Computed values

Crystal  Space group  System  experimental value  Theory  Result
C2HfZr  P4/mmm, no. 123  neutral Zr-on-Hf antisite defect (Zr_Hf), 32-atom supercell, elemental reference states  -  PBE  formation energy 0.17 eV
HfO2  P42/nmc  (100) surface, 10.8 Å film  HfO2 (phase not stated): band gap 6.0 eV (gate oxide)  r²SCAN  calculated band gap 4.24 eV
CdMgO4Zn2  P3m1, no. 156  neutral H interstitial defect (H_i), 48 atoms/cell  -  PBE  largest shift of a host atom 1.126 Å
CaMgO4  P2_1/c, no. 14  -  -  PBEsol  mean distance from Ca to its 6 nearest neighbours 2.330 Å
(11-20)-oriented NiPd surface  R-3m, no. 166  3.9-Å-thick slab  -  PET-OMat-S (machine-learned potential)  surface energy 1.73 J/m²
TiAl2  Cmmm  -  -  PBE  density of states within about 0.2 eV of the Fermi level 0.440 states/eV per atom
K2NaNb2O9Ta  Pm, no. 6  -  -  MACE-MPA-0+D3(BJ) (machine-learned potential)  highest zone-centre vibration of the computed cell 888.4 cm⁻¹; energy of mixing from K3TaNb2O9 and Na3TaNb2O9 in the Amm2 structure 1.063 meV/atom
Ga2NP3Sc2  I4/mmm, no. 139  -  -  PBE  volume 16.6 Å³ per atom